When a Si vacancy near the SiO2/4H-SiC(1-100) interface (4-fold C-coordinated site in 4H-SiC, 1.9 Å away from interface 1) is calculated with HSE (remark: one site in one model; this method missed its lab check), the C-13 A_iso for the atom with the most unpaired spin in the -2 charge state is 65.6 MHz.